Computed values

SnGe2SiO8 (Cmm2) was studied in MACE-MPA-0+D3(BJ) (machine-learned potential), where its lowest zone-center optical phonon frequency (negative if imaginary) equals 148.4 cm^-1.
Within PBE+U, VAg2O2F (P-1, triclinic) is found to have an E_form of -1.56 eV atom⁻¹.
Within SevenNet-l3i5+D3(BJ) (machine-learned potential), AlScO3 (R32, rhombohedral) (remark: without LO-TO splitting) is found to have a highest phonon wavenumber at q = 0 (without LO–TO splitting) of 685 cm^-1.
ordered Hf0.5Zr0.5SiS4 (I-4m2, tetragonal) was studied in DFT (r2SCAN) (remark: doubtful: it includes the strain energy of another functional's geometry), where its E_form equals -1.18 eV atom⁻¹.